## AlMe2Cl adsorbed on AlN(0001), with three F for every four top Al atoms, coverage 1.00 per nm², intact
r²SCAN+rVV10 results
remark: the slab has an unscreened polarization field; at best metastable, as a reacted form is lower in r2SCAN+rVV10; a bond of the surface opens
net Bader charge on the adsorbate: 0.13 e
vacuum level shift on adsorption: -0.02 eV

## m-hafnium oxide, Hf vacancy adjacent to an O vacancy, charge -3, spin 1/2, on the O site with 3 Hf at a mean 2.08 Å, about C1 symmetry, nucleus: O with 2 Hf at 1.93 Å, 3.74 Å from the atom with the most spin
HSE06 results
principal ¹⁷O hyperfine value (smallest in size): -4.30 MHz
principal ¹⁷O hyperfine value (middle in size): -4.37 MHz
principal ¹⁷O hyperfine value (largest in size): -8.01 MHz
core-polarization part of the isotropic ¹⁷O hyperfine coupling: 0.82 MHz